DFT results

Within r2SCAN+rVV10, a (021) slab of AsMgPSn [Cc] is found to have a surface energy γ of 0.83 J/m2.
Within r2SCAN+U, a (111) slab of CrFeO6Y2 [P21/c] is found to have a surface energy γ of 1.50 J/m2.
A (110) slab of Ti2Ni-type CoHf2 (spin-restricted) was studied in DFT (r2SCAN), where its surface energy γ equals 2.04 J/m2.
A (111) slab of Hf2Si (dihafnium silicide) [I4/mcm] was studied in DFT (r2SCAN), where its surface energy γ equals 2.42 J/m2.
The (10-1) surface of In6Se7 [P21/m] was studied in r2SCAN+rVV10, where its surface energy γ equals 0.48 J/m2.
The (210) surface of Nb6AlSb [Pm-3] was studied in DFT (r2SCAN), where its surface energy γ equals 2.12 J/m2.
A (10-1) slab of Ag2GeMgO4 [Pc] was studied in DFT (r2SCAN) (remark: may be polar), where its surface energy γ equals 0.94 J/m2.
A (10-17) slab of Bi3SbSe6 [R3m] was studied in r2SCAN+rVV10, where its surface energy γ equals 0.45 J/m2.
A (331) slab of half-Heusler CoMnTe was studied in DFT (r2SCAN), where its surface energy γ equals 1.09 J/m2.
Within r2SCAN+rVV10, the (110) surface of Hg2CdTe2Se [Cmc21] is found to have a surface energy γ of 0.26 J/m2.
Within r2SCAN+rVV10, a (2-1-13) slab of FeNb8 [R-3] is found to have a surface energy γ of 2.52 J/m2.
A (101) slab of Au4Mg2Sr [I4/mmm] was studied in DFT (r2SCAN), where its surface energy γ equals 0.90 J/m2.